DFT results

- ordered Cs0.5Li0.5Cl (space group No. 15): r2SCAN+rVV10 mean Bader charge (Cs) 0.87 e, mean Bader charge (Li) 0.89 e, mean Bader charge (Cl) -0.88 e
- Al9 Mg1 Ni3 (space group No. 12): DFT-r2SCAN mean Bader charge (Mg) 1.63 e, mean Bader charge (Ni) -2.54 e, mean Bader charge (Al) 0.67 e
- LaScCu2Si2 (space group P-3m1): DFT-r2SCAN mean Bader charge (La) 1.48 e, mean Bader charge (Sc) 1.58 e, mean Bader charge (Cu) -0.55 e, mean Bader charge (Si) -0.98 e
- Ba2 Bi1 Eu1 O6 (space group No. 2): DFT-r2SCAN mean Bader charge (Ba) 1.59 e, mean Bader charge (Eu) 2.06 e, mean Bader charge (Bi) 2.58 e, mean Bader charge (O) -1.30 e